Calculated properties

We ran transition-state theory on RPBE//r²SCAN+rVV10 on the reaction O-Hf(C5H5)(OH)2* + H2O → O-Hf(OH)3* + CpH (co-reactant's ligand exchange; following O-H* + HfCp(NMe2)3 → O-Hf(C5H5)(NMe2)2* + HNMe2 and then O-Hf(C5H5)(NMe2)2* + H2O → O-Hf(C5H5)(NMe2)(OH)* + HNMe2 and then O-Hf(C5H5)(NMe2)(OH)* + H2O → O-Hf(C5H5)(OH)2* + HNMe2; the grafted Hf is bonded to one O of the surface) on hydroxylated α-cristobalite SiO2(101) with 4.9 single silanols per nm² (periodic surface cell, 1.63 nm²) (remark: r2SCAN+rVV10 missed its lab check on barriers; a higher saddle may lie on the way) and found that its log₁₀ of the rate of crossing the barrier from the gas, per free site, in s⁻¹, at p = 1 Torr and T = 100 °C is -9.4, its log₁₀ of the rate of crossing the barrier from the gas, per free site, in s⁻¹, at p = 1 Torr and T = 200 °C is -7.0, its log₁₀ of the rate of crossing the barrier from the gas, per free site, in s⁻¹, at p = 1 Torr and T = 300 °C is -5.3, its log₁₀ of the rate of crossing the barrier from the gas, per free site, in s⁻¹, at p = 1 Torr and T = 400 °C is -4.2, its log10 k (s⁻¹) for barrier crossing from the adsorbed state, 100 °C is -2.8 and its log10 k (s⁻¹) for barrier crossing from the adsorbed state, 200 °C is 0.5.
When the reaction Mo((CH3)3CN)2(N(CH3)2)2* → Mo((CH3)3CN)2(N(CH3)2)* + N(CH3)2* on Mo(110) precovered with 9.1 O per nm² (cell cross-section 1.75 nm^2) is calculated with harmonic transition-state theory on rev-vdW-DF2 (remark: this method missed its lab check on clean surfaces' barriers; the layer rearranges into a higher form than its reference, and a lower one may exist; the saddle has no imaginary mode on a rigid slab; may be too fast, as any rise to the separated fragments isn't counted), the log10 of the forward rate constant in s⁻¹ at 200 °C is 10.8, the log10 of the forward rate constant in s⁻¹ at 300 °C is 11.3 and the log10 of the forward rate constant in s⁻¹ at 400 °C is 11.7.
We ran RPBE at r²SCAN's lattice on Zn on In's site next to interstitial H in bixbyite In2O3 (Ia-3) (charge 0, C1 symmetry, local vibrational mode: the 3rd highest of 3, a bend or wag of H across its bond to O) and found that its wave number within the harmonic approximation is 983 cm^-1.
We ran PBEsol at r²SCAN's lattice on a carbon–fluorine defect pair (C_Si–F_i) in elemental silicon-I (charge -1, Cs but nearly C2v symmetry, local vibrational mode: the 2nd highest of 3) and found that its harmonic vibrational frequency (64-site supercell, single k-point) is 639 cm^-1.
When AlMe2Cl adsorbed on bare wurtzite ZnO(10-10) (associative (non-dissociative) adsorption at 0.75 nm⁻²) is calculated with rev-vdW-DF2//r²SCAN+rVV10 (remark: not checked against measurements; at best metastable, as a reacted form is lower in r2SCAN+rVV10), the Ead with ½ E([AlMe2Cl]2) as the gas-phase reference is -1.83 eV.
When a titanium dopant on a zinc site in ZnInGaO4 (IGZO) (R3m) (ordered cell, q = +2, no phonon-electron scattering, n_def = 1e20 cm⁻³, isotropic average) is calculated with HSE06 (partly with r²SCAN force constants) + T-matrix and Boltzmann transport (remark: the same calculation in r2SCAN missed its lab check on dopants that give free carriers; the defect's scattering is probably a little low; the real, disordered material conducts heat much less well), the lattice thermal conductivity at 300 K with a boundary scattering length of 20 nm is 5.16 W/mK, the lattice thermal conductivity at 300 K with a boundary scattering length of 100 nm is 8.89 W/mK and the lattice thermal conductivity at 300 K with a boundary scattering length of 1000 nm is 15.0 W/mK.
We ran transition-state theory on rev-vdW-DF2//r²SCAN+rVV10 on the reaction PH3 → PH2* + H* on amorphous Al2O3 surface with an OH density of 7.2 nm⁻² (1.11 nm² supercell, gas pressure 10 Pa) (remark: this method missed its lab check on sticking probabilities; includes a surface proton's move; one patch of a glass that a learned potential made; the product can fall back, so it assumes a further step that takes 1 s; the slab has a lower form; with estimated vibrations) and found that its base-10 logarithm of the per-site net rate in s⁻¹ at 150 °C, assuming no competing reactions is -27.7, its base-10 logarithm of the per-site net rate in s⁻¹ at 250 °C, assuming no competing reactions is -24.5, its base-10 logarithm of the per-site net rate in s⁻¹ at 350 °C, assuming no competing reactions is -22.2 and its base-10 logarithm of the per-site net rate in s⁻¹ at 450 °C, assuming no competing reactions is -20.6.
When the aqueous oxidation of the Si-Si bond of SiH2(OH)-SiH3 (a cluster model of silicon) by H2O2 (3 further explicit waters, etchant at 1 mol/L, multistep oxidation) is calculated with r²SCAN-D4/SMD//B3LYP-D4 (remark: this method missed its lab check; the change with temperature is unreliable), the log10 of the pseudo-first-order Eyring rate constant per bond in s⁻¹ at 80 °C and 1 mol/L etchant is 2.7.
When the aqueous-phase reaction of H2O with SiH2(OH)-SiH(SiH3)2 (Si cluster model) that breaks the Si-Si bond (in pure water, 3 extra waters treated explicitly, associative pathway other than the most favorable one found) is calculated with PBE0-D3(BJ)/SMD//B3LYP-D4 (remark: this method missed its lab check), the maximum Gibbs energy rise from the reactants or any minimum to a later transition state at 25 °C is 81.2 kJ mol⁻¹.
When F on S's site in free-standing monolayer 2H-WS2 is calculated with r²SCAN+rVV10 (remark: a lower bound, as the guest's own compounds aren't counted; not checked against measurements), the energy of formation when neutral, tungsten-rich, taking fluorine from F2 gas is -1.52 eV and the energy of formation when neutral, sulfur-rich, taking fluorine from F2 gas is -0.24 eV.
When gaseous LaMeCl2 (name: dichloro(methyl)lanthanum) is calculated with ωB97X-D3(BJ), the ZPE correction is 0.946 eV, the minimum harmonic frequency ω_min is 44 cm^-1 and the highest harmonic vibrational frequency is 3101 cm^-1.
We ran CCSD(T)//ωB97X-D3(BJ) on dissociative ionization of gas-phase SiH2BrI by electron impact to give SiHBrI⁺ + H + 2e⁻ (remark: not checked against measurements) and found that its thermodynamic energy threshold E_thr at 0 K is 11.22 eV.
We ran HSE06+rVV10 on r²SCAN+rVV10 geometries on one Bi atom on free-standing monolayer 1H-MoS2 with a vacancy of one Mo and three of its S neighbours (cut from the upper face) (remark: not checked against measurements; leaving the opening costs more) and found that its Ea for penetration of the sheet from above, from the landing site is 1.67 eV and its through-layer migration barrier for an atom landing on the lower face, relative to its landing site is 1.59 eV.
When a Si dangling bond bonded to two O atoms and one Si atom near the interface between SiO2 and Si(110) (1.4 Å into the amorphous SiO2 from interface 1, total charge 0, reaction: Si• + H2O → Si-OH + H) is calculated with r²SCAN (remark: one path at one site in one model; the released atom ends up bonded, not free; an end point may not be fully relaxed; more than one step, with one saddle converged; not checked against measurements), the activation energy for the reverse reaction, Ea,r is 1.07 eV.
We ran ωB97X-D3(BJ) on the gas-phase reaction Mo(CO)5 + Si(OH)(OSiH3)3 → MoH(OSi(OSiH3)3)(CO)5 (second reactant: a molecular model of a lone silanol; surface modeled: silica) (remark: the product's new H bridges the metal and a ligand's carbon) and found that its ΔS_rxn at 298 K and 1 bar is -194.1 J/(mol K) and its ΔZPE of reaction is -3.7 kJ mol⁻¹.
When the aqueous-phase ligand exchange [Ba(H2O)9]²⁺ + HO2⁻ → [Ba(HO2)(H2O)8]⁺ + H2O (ligand, in any protonation state: peroxide) is calculated with PBE0-D3(BJ)/SMD//B3LYP-D4 with no outer waters (remark: the same calculation in ωB97M-V/SMD missed its lab check; the method's mean absolute error on like measurements is 8.8 log units), the log stability constant (log₁₀ K) at 25 °C is 3.8.
When random substitution of silicon by zirconium in ZrSi2 (zirconium disilicide) (Cmcm) (4% of Si sites, equivalent to 2.9 per 100 total lattice sites) is calculated with GGA-PBEsol (remark: many defects may have changed form on relaxing), the rms displacement u_rms of atoms from their lattice sites is 0.18 angstrom and the largest principal strain against the perfect crystal at equal volume (in any cell, uncertain by up to 2 points) is 1.2 %.
When the gas-phase DEA reaction MoO2(NH2)2 + e⁻ → MoO(NH2)2 + O⁻ is calculated with B2GP-PLYP-D3(BJ)//ωB97X-D3(BJ) (remark: not checked against measurements; a ground state's spin is unsure), the thermodynamic energy threshold E_thr at 0 K is 5.56 eV.
We ran r²SCAN+rVV10 on the reaction Si2H6(g) + H* → SiH3* + SiH4(g) (exchange with a surface group; the molecule's Si atom gives one of its own H atoms to the leaving group, and takes the surface's) at a surface Si atom on H/Si(001)-(2×1) with one subsurface P atom under the active site (periodic surface cell, 2.36 nm²) (remark: not checked against measurements) and found that its activation barrier from the adsorbed state is 1.90 eV, its ETS relative to separated reactants is 1.57 eV, its reverse barrier from the adsorbed products is 2.00 eV and its overall energy barrier including desorption (largest rise from any state to a later one) is 1.90 eV.
We ran r²SCAN+rVV10 on the ligand transfer F* + Si(CH3)4 → CH3* + SiF(CH3)3, which hands CH3 to a top Sc atom (originally bonded to 5 F) on five-coordinate site of ScF3(100) (1.62 nm^2 surface supercell) and found that its zero-point energy correction to the activation barrier, relative to the adsorbed state is -0.06 eV, its ΔZPE‡ (separated reactants → TS) is -0.04 eV and its ZPVE correction to the adsorption energy before reaction is 0.02 eV.
When an interstitial carbon atom in TaN (tantalum(III) nitride) (P-6m2) (a further low-energy position, kick-out configuration with C in place of N and host N off its regular sites, C neighboring 6 Ta and lying 0.03 Å off the closest ideal N site) is calculated with r²SCAN+rVV10 on rescaled r²SCAN geometries (remark: not checked against measurements), the relative energy (above r2SCAN's most stable site, which has C next to 1 N, host N displaced off the lattice sites; without zero-point energy) is 0.05 eV.
When the gas-phase reaction SiCl3(CH2CH2CH3) + cyclo[CH2SiH2CH2SiH2] → SiCl2(CH2CH2CH3)(CH2SiH2CH2SiH2Cl) (second reactant: a molecular model of a carbosilane ring of two Si; surface modeled: a low-k organosilicate) is calculated with r²SCAN-D4//ωB97X-D3(BJ) (remark: not checked against measurements), the enthalpic barrier at 298 K from infinitely separated reactants along the singlet reaction path is 176.9 kJ mol⁻¹.
We ran GGA-PBEsol on Ruddlesden-Popper Ca4Zr3O10 (stress-free, space group P21/c, the ideal Ruddlesden-Popper cell's axes a ≤ b, single domain at 0 K and fixed strain) (remark: the Ruddlesden-Popper cell can't hold tilts that may lower it) and found that its static dielectric tensor component εaa is 28.3, its static κ along the b axis is 28.3 and its static dielectric constant along c is 24.8.
When B-for-Si substitution at the CSL interface of tetragonal WSi2(110) and TiN(111) (N-terminated) (solute in place of Si, 1.5 Å away from the interface plane, areal density one solute per 0.71 nm², 4:9 cell matching, rotation angle 0.2°, TiN in-plane strains of 1.2% and 0.4%) is calculated with r²SCAN (remark: not checked against measurements; an idealized interface, with no sites tried inside the TiN), the segregation energy relative to a substitutional site in bulk WSi2 (negative = favorable segregation) is 0.00 eV.
When an O atom (bonded to 1 In, 1 Ga and 2 Zn; 2.99 Å from the defect) at interstitial H (charge +1; as a hydroxyl; nearest metals Zn at 2.3 Å, Ga at 2.4 Å, Zn at 2.7 Å, In at 2.8 Å and Ga at 2.9 Å) in amorphous In-Ga-Zn oxide (In:Ga:Zn = 3:1:2) is calculated with HSE06 on r²SCAN geometries (remark: such values missed their lab check; a learned potential made the glass), the ¹⁷O C_Q is -2.22 MHz.
We ran optB88-vdW//rev-vdW-DF2 on the loss of one H atom from adsorbed HCOO to the Rh(111) surface, leaving CO2* and H*, at a CO precoverage of 6.0 per nm² (cell cross-section 1.01 nm^2) (remark: the same calculation in rev-vdW-DF2 missed its lab check on clean surfaces' barriers; the barrier may be too high, as the path starts above the reactants' lowest state) and found that its activation energy (Ea) relative to the adsorbed reactant state is 1.15 eV, its reverse reaction barrier with respect to separately adsorbed products is 1.02 eV and its transition-state destabilization relative to the clean surface, both energies referenced to the gas (positive = less stable) is 0.09 eV.
When the oxidative addition reaction Rh(CH2CHCH2)(CO)2 + HI → RhH(CH2CHCH2)I(CO)2 in the gas phase is calculated with PW6B95-D3(BJ)//ωB97X-D3(BJ) (remark: the same calculation in ωB97M-V missed its lab check on transition metals' reaction enthalpies; the path may end in a higher isomer of the product), the ΔrH(298 K) is -53.4 kJ mol⁻¹.
We ran ωB97M-V//r²SCAN+rVV10 on the reaction Hf(C2H5)3* + F* + C2H6(g) → Hf(C2H5)4* + HF(g) at a top Hf atom (originally bonded to 6 F) on HfF4(100) facet (1.52 nm^2 surface supercell) (remark: not checked against measurements) and found that its ΔE_rxn for the ligand-uptake step is 4.47 eV.
When a Br atom (in Br2Si; bonded to Si, and to Ir of the surface) of reacted SiBr4 (split into Br2Si (on Ir) and 2 × Br (on Ir)) on bare Ir(111) (coverage 0.98 per nm²) is calculated with r²SCAN+rVV10 (remark: other products may be lower), the internuclear distance of the bromine-silicon bond is 2.37 angstrom, the Br–Ir bond length to the surface is 2.62 angstrom and the vertical distance above the highest heavy atom of the adsorbate-free surface is 2.7 angstrom.
We ran r²SCAN on an additional aluminum atom in the amorphous ZnSnO3 matrix (Fermi energy at midgap) (remark: not checked against measurements; a learned potential made the glass) and found that its lowest-energy charge state is 3 e.
We ran HSE06-D3(BJ)//r²SCAN+rVV10 with a ωB97M-V cluster correction on the reaction SiH4(g) → SiH3* + H* (dissociative adsorption; SiH3 goes to the Ge atom and H to the Si atom) at two bonded surface atoms (bare Si and bare Ge) on otherwise H-covered Si(110) (1.25 nm² cell) (remark: r2SCAN+rVV10 missed its lab check on barriers) and found that its activation barrier from the adsorbed state is 0.59 eV, its ETS relative to separated reactants is 0.18 eV, its backward reaction barrier is 2.30 eV and its overall barrier height, largest energy difference between any state and a later, higher one is 0.59 eV.
We ran BEEF-vdW on rescaled rev-vdW-DF2 geometries on Mg in place of one Ni atom 0.7 Å below the Si-terminated NiSi2(111) surface (Mg relaxes off the site) (remark: the same calculation in rev-vdW-DF2 missed its lab check on pure metals) and found that its incorporation energy of Mg in place of Ni with respect to crystalline Mg and ferromagnetic crystalline Ni is 1.65 eV.